one-shot HSE06 on r2SCAN+rVV10 orbitals and geometries predicts that an isolated slab with 5 metal-atom layers built from bulk P42/nmc HfO2 in the (112) orientation (Miller indices referred to a 3.6 × 3.6 × 5.2 Å cell, clean surface, symmetry-constrained) (remark: not checked against measurements; keeps its phase only while its symmetry is held) has a surface energy per unit area (mean of both faces) of 1.77 J/m2 and an energy with respect to the bulk monoclinic (P21/c) phase of 960.2 meV per cation.

r2SCAN+rVV10 predicts that a freestanding (-111)-oriented monoclinic Hf0.5Zr0.5O2 (P21/c) thin film with a thickness of 5 cation layers (Hf/Zr alternating plane by plane, after adsorption of 4 HF per side per 44 Å² cell) (remark: not checked against measurements) has a surface energy per unit area (mean of both faces, relative to the crystal and free HF at 0 K) of -1.07 J/m2, an energy above the monoclinic bulk (space group P21/c), with HF referenced to the free molecule at 0 K of -293.2 meV per cation and a reaction energy per HF taken up by the bare film (negative if exothermic) of -1.713 eV.

PBEsol on r2SCAN+rVV10 geometries predicts that an isolated slab with 8 metal-atom layers built from bulk P42/nmc ZrO2 in the (101) orientation (orientation given in the axes of a 3.6 × 3.6 × 5.2 Å cell, both faces clean) (remark: not checked against measurements) has a surface energy per unit area (mean of both faces) of 1.19 J/m2, an energy with respect to the bulk monoclinic (P21/c) phase of 290.1 meV per cation, a total energy of the corresponding bulk phase relative to the bulk m-phase (P21/c) of 78.7 meV per cation and a magnitude of the vacuum potential step across the slab of 0.00 eV.